Computed values

At the HSE06 level, the Cs 3d5/2 core level of Cs2AgNbSe4 [Fddd] shows a core-level binding energy referenced to the VBM of 719.78 eV.

At the r2SCAN level, the Bi 4f core level of Bi2GeO5 [Cmc21] (reference: bismuth, in space group 166) shows a core-level binding energy referenced to the VBM of 157.09 eV, a shift in binding energy of 0.09 eV, a core-level shift in the initial-state approximation of -1.26 eV and a final-state part of the XPS binding energy shift of 1.35 eV.

According to HSE06, Ni 2p3/2 core electrons in trirutile NiSb2O6 has a core-level binding energy referenced to the VBM of 851.19 eV.

At the r2SCAN level, Mg 2p core electrons in Ba2MgSi2O7 [No. 113] (reference: magnesium, in space group 194) shows a core-level binding energy referenced to the VBM of 47.77 eV, a shift in binding energy of -1.73 eV, a core-level shift in the initial-state approximation of -4.35 eV and a final-state part of the XPS binding energy shift of 2.62 eV.